First-principles data

| compound | case | method | remark | result |
|---|---|---|---|---|
| one Ne atom on pristine 2D SiO₂ (freestanding hexagonal bilayer) | - | HSE06-D3(BJ) on r²SCAN+rVV10 geometries | r2SCAN+rVV10 missed its lab check on the few such cases measured | adsorption energy at the physisorption minimum (negative for binding) -0.036 eV; relative energy ΔE at the minimum within the pore (free-gas reference) -0.026 eV |
| AlMe2Cl adsorbed on 4H-SiC(0001), with one OH on each top Si atom | adsorbed without dissociation, 1.02/nm² | r²SCAN+rVV10 | not checked against measurements; an idealized termination | adsorption energy with respect to 1/2 (AlMe2Cl)2(g) -0.31 eV |
| O adatom on Cu(100) | O areal density 1.7 nm⁻², minimum-energy site | rev-vdW-DF2 | this method missed its lab check on pure metals | adsorption energy of O relative to H₂O(g) − H₂(g) (negative = exothermic) 0.26 eV |
| AlMe3 adsorbed on hydroxylated α-Al2O3(0001), with 15.3 bridging OH per nm² | adsorbed without dissociation, 0.73/nm² | rev-vdW-DF2//r²SCAN+rVV10 | not checked against measurements | adsorption energy with respect to half a free trimethylaluminum dimer -1.05 eV |
| single CO molecule on a free-standing nanoporous h-BN monolayer (one N and its three nearest neighbours removed, 6 pore-edge atoms substituted by O) | - | HSE06-D3(BJ) on r²SCAN+rVV10 geometries | r2SCAN+rVV10 missed its lab check on the few such cases measured | adsorption energy at the physisorption minimum (negative for binding) -0.156 eV |
| AlMe2Cl adsorbed on hydroxylated monoclinic ZrO2(-111), with 4.5 bridging OH per nm² | adsorbed without dissociation, 0.75/nm² | RPBE-D3//r²SCAN+rVV10 | not checked against measurements; partly dissociated, with a bond stretched by over 18%; a bond of the surface opens | adsorption energy with respect to 1/2 (AlMe2Cl)2(g) -1.69 eV |
| AlCl₃ on the clean bixbyite In₂O₃(111) surface | adsorbed without dissociation, 0.56/nm² | r²SCAN+rVV10 | not checked against measurements | E_ad referenced to 0.5 Al₂Cl₆ -2.64 eV |
| clean Si(001)-(2×1) surface | reaction GaCH3(g) → GaCH3* (adsorption of a growth species), 2.36 nm² supercell | RPBE//r²SCAN+rVV10 | not checked against measurements | E_ads (negative for exothermic adsorption) -1.63 eV |
| AlCl3 adsorbed on bare tetragonal SrTiO3(001), TiO2-ended | coverage 0.83 per nm², intact | RPBE-D3//r²SCAN+rVV10 | not checked against measurements; partly dissociated, with a bond stretched by over 18%; the real surface's reconstruction is left out | E_ad referenced to 0.5 Al₂Cl₆ -2.74 eV |
| H adatom on Ir(111) | H areal density 1.7 nm⁻², minimum-energy site | RPBE on rescaled rev-vdW-DF2 geometries | the same calculation in rev-vdW-DF2 missed its lab check on pure metals | E_ads(H) vs. ½ H₂(g) (exothermic if < 0) -0.36 eV |
| adsorbed TMA on clean niobium (110) | adsorbed without dissociation, 0.81/nm² | rev-vdW-DF2 | the same calculation in r2SCAN+rVV10 missed its lab check; at best metastable, as a reacted form is lower in r2SCAN+rVV10 | adsorption energy with respect to half a free trimethylaluminum dimer -1.46 eV |
| AlCl₃ on the fluorinated (111) surface of bixbyite Y₂O₃ carrying 9.3 F atoms per nm² | adsorbed without dissociation, 0.52/nm² | r²SCAN+rVV10 | not checked against measurements; one of several forms of this termination | E_ad referenced to 0.5 Al₂Cl₆ -2.57 eV |
| hydrogen atom adsorbed on the Si termination of CoSi₂(111) | H areal density 2.0 nm⁻², minimum-energy site | r²SCAN+rVV10 on rescaled rev-vdW-DF2 geometries | the same calculation in rev-vdW-DF2 missed its lab check on pure metals; the thin clean slab is slightly more stable with its upper planes slid | E_ads(H) vs. ½ H₂(g) (exothermic if < 0) -0.52 eV |
| AlMe2Cl adsorbed on graphite(0001) | adsorbed without dissociation, 0.77/nm² | rev-vdW-DF2//r²SCAN+rVV10 | not checked against measurements | adsorption energy with respect to 1/2 (AlMe2Cl)2(g) 0.12 eV |
| adsorbed TMA on clean rhenium (0001) | adsorbed without dissociation, 0.95/nm² | r²SCAN+rVV10 | this method missed its lab check | adsorption energy with respect to half a free trimethylaluminum dimer -1.63 eV |
| atomic B on the Si-terminated tetragonal MoSi2(112) surface | B areal density 1.2 nm⁻², minimum-energy site | BEEF-vdW on rescaled rev-vdW-DF2 geometries | the same calculation in rev-vdW-DF2 missed its lab check on pure metals | ΔE_B = E(B*) + (3/2) E(H₂, gas) − E(*) − E(BH₃, gas) 0.25 eV |
| AlMe3 adsorbed on bare amorphous InGaZnO4 | adsorbed without dissociation, 0.86/nm² | rev-vdW-DF2//r²SCAN+rVV10 | not checked against measurements; one small patch, and a learned potential made the glass; at best metastable, as a reacted form is lower in r2SCAN+rVV10 | adsorption energy with respect to half a free trimethylaluminum dimer -1.59 eV |
| AlMe2Cl adsorbed on GaN(10-10), with one F on each top Ga and one H on each top N | adsorbed without dissociation, 1.01/nm² | RPBE-D3//r²SCAN+rVV10 | not checked against measurements; at best metastable, as a reacted form is lower in r2SCAN+rVV10 | adsorption energy with respect to 1/2 (AlMe2Cl)2(g) -0.53 eV |
| AlMe3 adsorbed on bare wurtzite ZnO(10-10) | adsorbed without dissociation, 0.75/nm² | ωB97M-V//r²SCAN+rVV10 | not checked against measurements; at best metastable, as a reacted form is lower in r2SCAN+rVV10 | adsorption energy with respect to half a free trimethylaluminum dimer -2.02 eV |
| AlMe2Cl adsorbed on bare monoclinic HfO2(001) | adsorbed without dissociation, 0.95/nm² | r²SCAN+rVV10 | not checked against measurements; the surface is metastable, as it has a lower form; a bond of the surface opens | adsorption energy with respect to 1/2 (AlMe2Cl)2(g) -2.67 eV |
| one O2 molecule on free-standing monolayer 1H-MoS2 with one S vacancy in the upper face | - | RPBE-D3(0) on r²SCAN+rVV10 geometries | r2SCAN+rVV10 missed its lab check on the few such cases measured; the molecule can also react with the sheet | adsorption energy (in its physisorption well on the upper side, negative if bound) -0.137 eV |
| clean AlN(10-10) surface | reaction InCH3(g) → InCH3* (adsorption of a growth species), 1.23 nm² supercell | r²SCAN+rVV10 | not checked against measurements | E_ads (negative for exothermic adsorption) -2.19 eV |
| AlCl3 adsorbed on amorphous SiO2 with 4.1 OH per nm² | coverage 0.69 per nm², intact | ωB97M-V//r²SCAN+rVV10 | the same calculation in r2SCAN+rVV10 missed its lab check; one small patch, and a learned potential made the glass; the surface is metastable, as it has a lower form | E_ad referenced to 0.5 Al₂Cl₆ -1.08 eV |
| atomic P on the Al-terminated RuAl(100) surface | 1.4 P atoms/nm², most stable site | RPBE on rescaled rev-vdW-DF2 geometries | the same calculation in rev-vdW-DF2 missed its lab check on pure metals | ΔE_P = E(P*) + (3/2) E(H₂, gas) − E(*) − E(PH₃, gas) -1.06 eV |